[optB88-vdW] orthorhombic Pt3Ge2(100) surface (Cmcm, No. 63), 3.5-Å-thick slab: ionization potential (IP) = 5.2 eV
[BLYP] tetragonal gallium orthoniobate (GaNbO4) (I-4m2, No. 119), (100) face, 3.8-Å-thick slab: ionization potential (IP) = 7.6 eV
[PBE0@PBE] wurtzite gallium monoarsenide(10-10) surface, 6.9-Å-thick slab: ionization potential (IP) = 5.7 eV; vs observed: GaAs (F-43m): ionisation energy = 5.47 eV (vacuum-cleaved surface)
[PBE] tetragonal SnSi2Ge3(100) surface (I-4m2, No. 119), 8.1 Å slab, dangling bonds saturated with H: ionization potential (IP) = 4.4 eV
[PBEsol] monoclinic gallium sesquiselenide(010) surface, 11.7-Å-thick slab: ionization potential (IP) = 5.4 eV
[PBE] tungsten sulfide selenide (WSeS), sheet (remark: doubtful): ionization potential (IP) = 5.1 eV
[RPBE] orthorhombic K2PtS2(010) surface (Immm, No. 71), 10.3-Å-thick slab: ionization potential (IP) = 4.0 eV
[PBEsol] orthorhombic InGa2N3(010) surface (Imm2, No. 44), 20.0-Å-thick slab: ionization potential (IP) = 5.9 eV
[PBE+D3] Bi3SbSe3Te3, sheet (remark: doubtful): ionization potential (IP) = 5.7 eV
[LDA] hexagonal boron nitride (BN) (P-6m2, No. 187), sheet, N = 3 layers: ionization potential (IP) = 6.1 eV
[PBE] orthorhombic MgZn2O3(010) surface (Imm2, No. 44), 14.7-Å-thick slab: ionization potential (IP) = 6.1 eV
[PBE] orthorhombic ditantalum pentoxide (Ta2O5) (Cmmm, No. 65), (010) face, 6.6-Å-thick slab: ionization potential (IP) = 5.6 eV